compound; system; theory; remark; ¹⁷O quadrupolar coupling constant C_Q [MHz]
a-InGaZnO₄ model prepared by cooling at 3 K/ps; "O atom (bonded to 1 In and 2 Ga; 3.08 Å from the defect) at an O vacancy holding one H (charge -1; as H on metal; the missing O was bonded to 3 In; nearest metals In at 1.6 Å, In at 2.1 Å, In at 2.2 Å, Ga at 2.9 Å and Ga at 3.5 Å)"; HSE06 on r2SCAN geometries; "such values missed their lab check; a learned potential made the glass; metals trap two of the electrons, and in HSE06 such forms are almost never as stable as charge +1"; 2.41